DFT-r2SCAN gives a dilute Co solute in Ba2IrO4 (space group I4/mmm) (remark: it replaces Ir; with a chemical potential of -0.37 eV for the replaced atom) a heat of solution ΔH_sol from the pure element of -1.98 eV.

DFT-r2SCAN gives the (211) facet of SrMg4Ge2 (space group P42/mnm, no. 136) (top layer Mg, then MgGe) a specific surface energy of 0.77 J/m².